Calculated properties

Calculations on tetragonal Mn3RhPd12 (P4/mmm) with r2SCAN meta-GGA yield a ρλ product along the least favorable axis of 14.6 ×10⁻¹⁶ Ω m² and a transport spin polarization P_t of 45 %. Calculations on trigonal YPd3In2 (P-3m1) with r2SCAN meta-GGA yield a ρλ product along the least favorable axis of 20.2 ×10⁻¹⁶ Ω m². Calculations on tetragonal LaRh2As2 (I4/mmm) with r2SCAN meta-GGA yield a ρλ product along the least favorable axis of 12.9 ×10⁻¹⁶ Ω m². With r2SCAN meta-GGA, we obtain for FeNiIr4Ga2 (P4/mmm) a ρλ product along the least favorable axis of 16.3 ×10⁻¹⁶ Ω m² and a transport spin polarization P_t of 63 %. With r2SCAN meta-GGA, we obtain for Ag2Zn4Ga (C2/m) a ρλ product along the least favorable axis of 13.1 ×10⁻¹⁶ Ω m². With r2SCAN meta-GGA, we obtain for monoclinic TaV2Ga2 (C2/m) a ρλ product along the least favorable axis of 24.8 ×10⁻¹⁶ Ω m². With r2SCAN meta-GGA, we obtain for rhombohedral Ca2Mg17 (R-3m) a ρλ product along the least favorable axis of 18.5 ×10⁻¹⁶ Ω m². Calculations on La3CBi (Pnma) with r²SCAN+rVV10 yield a ρλ product along the least favorable axis of 166 ×10⁻¹⁶ Ω m².